r2SCAN+U+rVV10 shifted to the HSE06 gap predicts that NiICl (C2/m) has a n∞ of 2.18, an electronic dielectric constant of 4.75, a real refractive index (589 nm) of 2.30, a birefringence Δn at long wavelengths of 0.095, a birefringence at 589 nm of 0.119 and a direct absorption edge (α = 1 μm⁻¹) of 3.07 eV.

r2SCAN shifted to the HSE06 gap gives CeAgOTe (P4/nmm) a n∞ of 2.57, an electronic dielectric constant of 6.59, a real refractive index (589 nm) of 2.74, a birefringence Δn at long wavelengths of 0.081, a birefringence at 589 nm of 0.121 and a direct absorption edge (α = 1 μm⁻¹) of 2.40 eV.

r2SCAN shifted to the HSE06 gap + spin-orbit coupling gives orthorhombic Na5BiTe4 (Immm) a n∞ of 2.81, an electronic dielectric constant of 7.91, a real refractive index (589 nm) of 3.30, a birefringence Δn at long wavelengths of 0.199, a birefringence at 589 nm of 0.275 and a direct absorption edge (α = 1 μm⁻¹) of 1.46 eV.

r2SCAN shifted to the HSE06 gap gives Rb2KInF6 (I4/m) a n∞ of 1.43, an electronic dielectric constant of 2.04, a real refractive index (589 nm) of 1.43, a birefringence Δn at long wavelengths of 0.003, a birefringence at 589 nm of 0.003 and an Abbe number of 93.